Computed values

At the r2SCAN meta-GGA level, hcp Ru (20-21)[1-210] symmetric tilt grain boundary containing H (on a Ru site at a distance of 0.8 Å from the grain boundary plane, 1 solute atom per 0.72 nm² of boundary) (remark: this method missed its lab check; the solute relaxes over 1 Å off that site) shows a solute segregation energy, referenced to an interstitial site in bulk Ru (negative values favour segregation) of 1.34 eV.
According to RPBE, boron at the coincidence-lattice interface of ruthenium (0001) with the nitrogen-terminated (111) face of TiN (one solute per 1.01 nm² of interface, lattice-matched at 16:13 surface cells with a 13.9° twist, mismatch strain of 0.3% and 0.3% taken up by TiN) (remark: not checked against measurements; an idealized interface, with no sites tried inside the TiN) has a lowest segregation energy, referenced to an interstitial site in bulk Ru (negative values favour segregation) of -0.72 eV.